formula, symmetry, method, mass per unit volume [g/cm^3], signed distance to the hull of all other phases (positive above) [meV atom⁻¹], atomization energy per atom [eV per atom], DOS at E_F [per eV per atom]
ZrTa2AlC2, P63/mmc, r²SCAN, 10.03, 7, 7.46, 0.24